Calculated properties

- thermal ALD of ruthenium on the (0001) surface of ruthenium by sequential exposure to (η4-buta-1,3-diene)(η6-ethylbenzene)ruthenium(0) and H$_{2}$O, doses: 10 Pa for 2 s then 100 Pa for 10 s, with 5 s purges, PhEt: ethylbenzene: a mean-field microkinetic model on rev-vdW-DF2 (worse than guessing on published processes) (remark: this model missed its lab check; the precursor already loosens a ligand as it lands; the model has no sink for the precursor's carbon, so any that stays limits growth; self-limited growth; may be a numerical spike; the cycles swing, perhaps falsely, and their mean is taken) net growth per cycle (GPC) of Ru at 300 °C 1.0 atoms/nm²